Simulation summary

[r2SCAN+U] monoclinic Ni17O4(AsO6)2(AsO4)4 in #10: largest local moment = 1.69 μB, magnetisation μ0M = 0.00 T, FM stabilisation energy against the most favourable competing order = -47 meV per magnetic atom
[r2SCAN meta-GGA] tetragonal FeRh5Ga4 in #123: largest local moment = 3.40 μB, magnetisation μ0M = 0.00 T, magnitude of the spin polarisation P at the Fermi energy = 0.00 %, FM stabilisation energy against the most favourable competing order = -6 meV per magnetic atom
[r2SCAN+rVV10] monoclinic Ag16Zn8Sn7MoTe8S24 in #8 (remark: the magnetic order is undecided): largest local moment = 1.11 μB, magnetisation μ0M = 0.01 T, FM stabilisation energy against the most favourable competing order = 0.0 meV per magnetic atom
[r2SCAN+rVV10] triclinic AuIn24As7Se48 in #1: largest local moment = 0.40 μB, magnetisation μ0M = 0.00 T, FM stabilisation energy against the most favourable competing order = -3 meV per magnetic atom
[r2SCAN+rVV10] orthorhombic USnTe4 in #44 (remark: the magnetic order is undecided): largest local moment = 2.13 μB, magnetisation μ0M = 0.12 T, FM stabilisation energy against the most favourable competing order = 0.0 meV per magnetic atom
[r2SCAN+U] rhombohedral Ag4Mn3O8 in #155: largest local moment = 2.67 μB, magnetisation μ0M = 0.59 T, FM stabilisation energy against the most favourable competing order = 5 meV per magnetic atom
[B3LYP] monoclinic Ba7NiTa16O48 in #8 (remark: the magnetic order is undecided): largest local moment = 1.68 μB, magnetisation μ0M = 0.02 T
[r2SCAN+rVV10] Zr3TeCl7 in P-3m1 (remark: the magnetic order is undecided): largest local moment = 0.50 μB, magnetisation μ0M = 0.12 T, FM stabilisation energy against the most favourable competing order = 0.0 meV per magnetic atom
[r2SCAN meta-GGA] U2PtAl3 in P63/mmc: largest local moment = 1.70 μB, magnetisation μ0M = 0.45 T, magnitude of the spin polarisation P at the Fermi energy = 31 %, FM stabilisation energy against the most favourable competing order = 5 meV per magnetic atom
[DFT (PBEsol)] tetragonal CaScAs in #139: largest local moment = 0.34 μB, magnetisation μ0M = 0.10 T, magnitude of the spin polarisation P at the Fermi energy = 38 %, FM stabilisation energy against the most favourable competing order = 4 meV per magnetic atom
[r2SCAN+rVV10] tetragonal La4Ge2Bi in #122 (remark: the magnetic order is undecided): largest local moment = 0.06 μB, magnetisation μ0M = 0.03 T, magnitude of the spin polarisation P at the Fermi energy = 22 %, FM stabilisation energy against the most favourable competing order = 1 meV per magnetic atom
[r2SCAN meta-GGA] tetragonal Sc3In2Ga in #123 (remark: the magnetic order is undecided): largest local moment = 0.43 μB, magnetisation μ0M = 0.00 T, magnitude of the spin polarisation P at the Fermi energy = 0.00 %, FM stabilisation energy against the most favourable competing order = -5 meV per magnetic atom